Within hybrid DFT (HSE06), La on Si's site in amorphous SiO2 (mean over sites) (remark: this method missed its lab check; a learned potential made the glass; HSE06 spreads holes too much in silica) is found to have a vertical level position in the gap measured from EV, charge change 0 to -1 of 4.62 eV, a vertical charge transition level below the CBM, charge 0 to -1 of 2.87 eV, a vertical level position in the gap measured from EV, charge change -1 to 0 of 1.24 eV and a vertical charge transition level below the CBM, charge -1 to 0 of 6.25 eV. Within r²SCAN+rVV10, amorphous Hf70Ba30 oxide (remark: a learned potential made the glass) is found to have an electronic contribution to the dielectric constant of 3.86 and an ε(0) of 17.3.